Nb3Rh deposited on Si(111); r2SCAN with HSE06 band edges (remark: this method failed its lab check); n-type barrier height 0.44 eV; p-type barrier height 0.68 eV
BaSe(100) (Fm-3m) with an Ir3Si(001) (I4/mcm) overlayer; r2SCAN+rVV10 with HSE06 band edges (remark: this method failed a lab check: a barrier's change between two metals on one substrate); n-type barrier height 0.77 eV; p-type barrier height 1.90 eV
Cd on ZnSe(110); r2SCAN with HSE06 band edges (remark: this method failed a lab check: a barrier's change between two contacts on one III–V crystal; this method failed a lab check: a barrier's change between two nitrides or other such compounds on Si or Ge); n-type barrier height 1.01 eV; p-type barrier height 1.28 eV
Rh(111)–LaScO3(001) interface; r2SCAN+rVV10 with HSE06 band edges; n-type barrier height 2.73 eV